Ir(111), with a quarter layer of O in fcc hollows (2×2), O atom (in C4O4W; bonded to C; O-C 1.15 Å; one of 3 alike) of reacted W(CO)6 (split into C4O4W (on Ir and O) and 2 × CO (on Ir)), coverage 0.98 per nm² | r²SCAN ΔSCF on r²SCAN+rVV10 geometries (remark: its lab check passed, but had no case like this; other products may be lower) | O 1s BE (vs. EF, one-point calibration to experiment) 531.74 eV
adsorbed Al(CH3)3 on W(110) | rev-vdW-DF2 (remark: this method missed its lab check; some starts fell apart, so it may be short-lived) | adsorption energy E_ads (negative = bound) -1.88 eV | formation energy relative to Al(s), CH4(g) and H2(g) 0.13 eV